rMS-RPBEl gives MnRh2In (P4/mmm, tetragonal) ((001) biaxial strain, ε = -1%) an electronic density of states near the Fermi level (within about 0.2 eV) of 0.638 states/eV per atom, a Fermi velocity averaged over the Fermi surface of 2.815 10⁵ m/s, a spin polarization around the Fermi energy of 65.69 % and a highest spin moment of any atom of 3.872 μ_B.

SevenNet-l3i5 (machine-learned potential) gives Co2C (Pnnm) (+0.8% uniaxial strain along [001]) an E(ε) − E(0) of 0.343 meV per atom and a uniaxial stress (+ tensile, − compressive) of 1.510 GPa.

DFT-PBEsol gives PtCuO4 (I41md, tetragonal) a formation energy per atom of -0.5 eV per atom.

DFT-HSE06 predicts that MgNa2SnS4 (I-4, tetragonal) (remark: doubtful: it relaxed to a cell whose proportions differ from the given one's by over 8%) has a volume of 26 Å³ per atom.